Task: estimate the vdW-DF-C09 result for W2RuNi (P4/mmm).
Answer: near-Fermi-level density of states (DOS, window half-width ≈ 0.4 eV) 0.611 states/eV per atom

Q: What does DFT (LDA) give for a neutral Cu-on-Ti antisite (Cu_Ti) (6-fold site) in monoclinic Ti10CuSb5 (C2, #5) (supercell size: 32 atoms)?
A: The near-Fermi-level density of states (DOS, window half-width ≈ 0.4 eV) is 1.020 states/eV per atom.

Q: What does DFT-HSE06 give for trigonal Nb4IrRhAl6 (P-3m1, #164)?
A: The near-Fermi-level density of states (DOS, window half-width ≈ 0.4 eV) is 0.419 states/eV per atom.

Task: estimate the r²SCAN+SOC result for an Al substitutional on Si (Al_Si) (next to 3 Hf, 1 Si and 5 Ti) in monoclinic Hf2Ti3Si4 (P21/c, #14) (x_Al = 12.5%).
Answer: near-Fermi-level density of states (DOS, window half-width ≈ 0.4 eV) 0.616 states/eV per atom

Q: What does DFT (LDA) give for tetragonal Ba3Sc2O7 (I4/mmm, #139) (remark: doubtful: a missing or small moment may come from starting with too little spin, or none)?
A: The near-Fermi-level density of states (DOS, window half-width ≈ 0.4 eV) is 0.939 states/eV per atom.

Task: estimate the DFT-PBEsol result for cubic ordered Mg0.5Zn0.5La (Fm-3m, #225).
Answer: near-Fermi-level density of states (DOS, window half-width ≈ 0.4 eV) 0.927 states/eV per atom

Task: estimate the DFT-r2SCAN result for Si substituting for Ga (site 1 of 5) in SrZn3Ga9 (C2/m) (11.1% Si).
Answer: near-Fermi-level density of states (DOS, window half-width ≈ 0.4 eV) 0.322 states/eV per atom

Task: estimate the DFT-r2SCAN result for SrPb3 (Pm-3m).
Answer: near-Fermi-level density of states (DOS, window half-width ≈ 0.4 eV) 0.429 states/eV per atom

Q: What does r²SCAN+rVV10 give for HfRu6Zn (P-6m2)?
A: The near-Fermi-level density of states (DOS, window half-width ≈ 0.4 eV) is 1.069 states/eV per atom.

Q: What does rev-vdW-DF2 give for Cl substituting for C in Ni3InC (R-3m) (1 in 7)?
A: The near-Fermi-level density of states (DOS, window half-width ≈ 0.4 eV) is 0.461 states/eV per atom.

Task: estimate the AM05 result for tetragonal Pd7InBi2Te2 (I4/mmm, #139).
Answer: near-Fermi-level density of states (DOS, window half-width ≈ 0.4 eV) 0.418 states/eV per atom

Task: estimate the DFT-r2SCAN result for orthorhombic MnGaAl (Amm2, #38).
Answer: near-Fermi-level density of states (DOS, window half-width ≈ 0.4 eV) 0.436 states/eV per atom, DOS spin polarization near E_F -18.16 % and largest single-site spin moment (m_max) 2.370 Bohr magnetons

Task: estimate the r²SCAN+SOC result for tetragonal LaOs2GaCuC (P4mm, #99).
Answer: near-Fermi-level density of states (DOS, window half-width ≈ 0.4 eV) 0.428 states/eV per atom

Q: What does DFT-r2SCAN give for a Co substitutional on vanadium (Co_V) in hexagonal VB2 (x_Co = 25%)?
A: The near-Fermi-level density of states (DOS, window half-width ≈ 0.4 eV) is 0.433 states/eV per atom.

Q: What does DFT-HSE06 give for a neutral Ti vacancy (V_Ti) (4-fold site) in orthorhombic Ti4ZnN2 (Cmcm, #63) (supercell size: 42 atoms)?
A: The near-Fermi-level density of states (DOS, window half-width ≈ 0.4 eV) is 0.350 states/eV per atom.

Task: estimate the SOGGA11 result for monoclinic NbCrB8 (C2/m, #12).
Answer: near-Fermi-level density of states (DOS, window half-width ≈ 0.4 eV) 0.255 states/eV per atom and highest Γ-point phonon frequency of the simulation cell 882.6 cm^-1